BaMg2SnGe [P4/nmm], wavelength: 633, thickness: 10; r2SCAN+rVV10; minimum plasma frequency over polarization directions: 0.40 eV; intermediate-to-maximum principal plasma frequency ratio: 1; R(633 nm): 43 %; plasmonic quality factor −ε_1/ε_2 at 633 nm: 0.00; lightness in CIE L*a*b* colour space: 74; CIELAB a*: -2
CaMgPb2 [P4/mmm], wavelength: 532, thickness: 10; GGA-PBEsol; minimum plasma frequency over polarization directions: 6.32 eV; intermediate-to-maximum principal plasma frequency ratio: 1; R(532 nm): 63 %; plasmonic quality factor −ε_1/ε_2 at 532 nm: 0.82; lightness in CIE L*a*b* colour space: 85; CIELAB a*: 3
Li2Pt3Al6 [Immm]; r²SCAN; minimum plasma frequency over polarization directions: 6.63 eV; solar absorptance α_s (flat surface): 24 %; plasmonic quality factor −ε_1/ε_2 at 633 nm: 4.12; R(633 nm): 87 %; luminous transmittance in daylight (10 nm film): 75 %
PdAlO2 [R-3m]; r²SCAN; minimum plasma frequency over polarization directions: 1.07 eV; solar absorptance α_s (flat surface): 58 %; plasmonic quality factor −ε_1/ε_2 at 633 nm: 0.00; R(633 nm): 34 %; luminous transmittance in daylight (10 nm film): 70 %; 633 nm reflectivity contrast between light polarizations: 18 points
NaPoI [P4/nmm], wavelength: 633, thickness: 10; GGA-PBE; minimum plasma frequency over polarization directions: 0.03 eV; transparency bandwidth above the lowest plasmon energy: 1.14 eV; R(633 nm): 66 %; plasmonic quality factor −ε_1/ε_2 at 633 nm: 7.65; lightness in CIE L*a*b* colour space: 85; CIELAB a*: -1
NaLi3Ba2As3 [P-62m]; r2SCAN+rVV10; minimum plasma frequency over polarization directions: 0.62 eV; solar absorptance α_s (flat surface): 71 %; plasmonic quality factor −ε_1/ε_2 at 1550 nm: 0.00; R(1550 nm): 32 %; 1550 nm reflectivity contrast between light polarizations: 49 points
LiCaCd2 [Fm-3m], wavelength: 350, thickness: 10; GGA-PBEsol; minimum plasma frequency over polarization directions: 6.09 eV; intermediate-to-maximum principal plasma frequency ratio: 1; R(350 nm): 46 %; plasmonic quality factor −ε_1/ε_2 at 350 nm: 0.42; lightness in CIE L*a*b* colour space: 89; CIELAB a*: -2
Na8Ga26N25 [P3m1], wavelength: 1064, thickness: 10; r²SCAN; minimum plasma frequency over polarization directions: 0.00 eV; intermediate-to-maximum principal plasma frequency ratio: 1; transparency bandwidth above the lowest plasmon energy: 1.01 eV; R(1064 nm): 60 %; plasmonic quality factor −ε_1/ε_2 at 1064 nm: 0.35; lightness in CIE L*a*b* colour space: 28